DFT results

An O atom (neighbours Ga at 1.80 Å (which has 4 O), Zn at 1.96 Å (4 O), In at 2.16 Å (5 O); 2.72 Å from the defect) at interstitial H (charge -1; as H on metal; nearest metals Zn at 1.6 Å, Zn at 1.9 Å, Zn at 2.6 Å, Zn at 2.8 Å and Zn at 2.9 Å) in In-Ga-Zn oxide (amorphous, 1:1:4 metal atomic ratio) was studied in HSE06 on r2SCAN geometries (remark: such values missed their lab check; a learned potential made the glass; usually not the lowest form at this charge; includes a lasting rearrangement of the glass), where its NQCC C_Q for ¹⁷O equals 4.82 MHz and its asymmetry parameter η of the electric field gradient tensor equals 0.46.
Zn on Si's site next to a vacancy of Si in diamond cubic Si in Fd-3m (net spin 0 μB at charge 0 and 1 μB at charge -1) was studied in DD-r2SCAN (remark: it has rearranged away from the named sites; such barriers missed their lab check, and real ones can be far lower), where its activation barrier for capture of an electron at charge 0, Marcus model equals 1.15 eV.
Within HSE06 hybrid DFT, N on O's site in rutile SnO2 in P42/mnm (charge +2, spin 1/2, about C1 symmetry, nucleus: Sn with 6 O at 2.01 to 2.20 Å, 2.93 Å from the atom with the most spin) (remark: this charge is never the stable one; the isotropic part lacks core polarization) is found to have an isotropic ¹¹⁹Sn hyperfine coupling constant A_iso of -191 MHz and a ¹¹⁹Sn dipolar hyperfine coupling T (A∥ = a_iso + 2T) of -17.6 MHz.
Within ωB97M-V//r2SCAN+rVV10, the reaction SiHCl(g) → SiHCl* (addition to dangling bonds; the Si atom bridges the two sites) at two neighbouring atoms of a step's edge (bare C and bare C) on otherwise H-passivated 4H-SiC(0001) surface with bilayer-high steps (2.62 nm² cell) (remark: not checked against measurements; one of the step's bonds has already formed) is found to have an E_ads of the unreacted molecule (negative = bound) of -3.42 eV.
Within rev-vdW-DF2//r2SCAN+rVV10, WF6 on hydroxylated bixbyite In2O3(111) with 3.4 bridging OH per nm² (coverage 0.56 per nm², intact) (remark: not checked against measurements; at best metastable, as a reacted form is lower in r2SCAN+rVV10; a bond of the surface opens) is found to have an E_ads (negative for stable adsorption) of -1.42 eV.
N_O defect near the interface between amorphous HfO2 and the amorphous InGa3Zn2O8 beneath it (6.4 Å into the amorphous InGa3Zn2O8 from interface 1) was studied in HSE06 hybrid DFT (remark: one site in one model; this method missed its lab check), where its thermodynamic transition level ε(+1/0) relative to the valence band maximum of amorphous InGa3Zn2O8 equals 1.62 eV and its thermodynamic transition level ε(0/-1) relative to the valence band maximum of amorphous InGa3Zn2O8 equals 1.75 eV.
A surface N atom (bonded to 3 Si, and to Hf of the adsorbate; 1.2 Å below the adsorbate-free surface's top heavy atom) beside the adsorbed product of the step N-Hf(NH2)(NMe2)2* + NH3 → N-Hf(NH2)2(NMe2)* + HNMe2 (earlier: Hf(NMe2)4 binds at N-H and loses NMe2 as HNMe2, then NH3 replaces the grafted group's NMe2 with NH2, releasing HNMe2) on β-Si3N4(0001) termination carrying 6.0 NH2 + 6.0 NH per nm² (coverage 0.67 per nm²) was studied in r2SCAN on r2SCAN+rVV10 geometries (remark: the product may have lower forms), where its ground-state Bader charge of N equals -2.30 e and its Bader charge on core-ionised N, counting the hole's positive charge equals -1.73 e.
Within ωB97M-V//ωB97X-D3(BJ), the gas-phase dissociative ionization e⁻ + Cu(NEtMe) → Cu + NEtMe⁺ (rearranged) + 2 e⁻ (remark: not checked against measurements) is found to have a thermochemical threshold at 0 K of 7.09 eV.
Within HSE06 on r2SCAN+rVV10 geometries, antipolar orthorhombic (Pbca) ZrO2 with In on 3.12% of the cation sites and Ta on 3.12% of the cation sites (stress-free, one quasi-random Zr30InTaO64 cell) (remark: not checked against measurements) is found to have an E − E_Pca2_1 of -7.5 meV per formula unit.
Within HSE06-D3//r2SCAN+rVV10, InMe3 adsorbed on amorphous Al2O3 with 7.2 F per nm² (coverage 0.90 per nm², intact) (remark: not checked against measurements; one small patch, and a learned potential made the glass; the surface is metastable, as it has a lower form; at best metastable, as a reacted form is lower in r2SCAN+rVV10; a bond of the surface opens) is found to have an E_ads (negative for stable adsorption) of -0.98 eV.
Within scalar-relativistic Hartree-Fock, a pair of neutral Ag and Cd atoms in vacuum (lowest electronic state found, relative to the separate atoms) (remark: not checked against measurements) is found to have an energy relative to the separated atoms at R = 2.4 Å of 0.591 eV and an energy relative to the separated atoms at R = 2.6 Å of 0.176 eV.
the reaction H2* → 2 H* on Ir(111) precovered with 23.3 B per nm² (1.03 nm² cell) was studied in r2SCAN+rVV10//rev-vdW-DF2 (remark: the same calculation in rev-vdW-DF2 missed its lab check on clean surfaces' barriers; the search may have missed a lower arrangement of the layer), where its barrier height from the adsorbed reactant to the transition state equals 0.27 eV, its reverse activation barrier from the separately adsorbed products equals 1.62 eV and its saddle-point energy with respect to the gaseous reactant equals 0.18 eV.